Calculated properties

1. InAlP2:Mg (P-4m2, 12.5% of Al sites, [Mg] = 1.4×10²¹ cm⁻³), neutral dopants arranged periodically in an ordered alloy, fixed undoped r2SCAN cell, without spin-orbit interaction: r2SCAN (remark: not checked against measurements) energy of the conduction valley at 0.21 of the way from Γ to Z relative to the band edge in the undoped host 0.133 eV, change in the conduction valley energy at 0.21 of the Γ→Z path relative to the band edge due to doping 0.013 eV, energy of the conduction valley at R relative to the band edge in the undoped host 0.264 eV, change on doping in the energy of the conduction valley at R relative to the band edge -0.027 eV
2. Zn-substituted InAlP2 (P-4m2, 6.25% of Al atoms replaced, dopant density 6.8×10²⁰ cm⁻³), neutral dopants arranged periodically in an ordered alloy, fixed undoped r2SCAN cell, without spin-orbit interaction: HSE06 on r2SCAN geometries (remark: not checked against measurements) energy of the conduction valley at 0.21 of the way from Γ to Z relative to the band edge in the undoped host 0.136 eV, change in the conduction valley energy at 0.21 of the Γ→Z path relative to the band edge due to doping -0.012 eV, energy of the conduction valley at R relative to the band edge in the undoped host 0.327 eV, change on doping in the energy of the conduction valley at R relative to the band edge -0.027 eV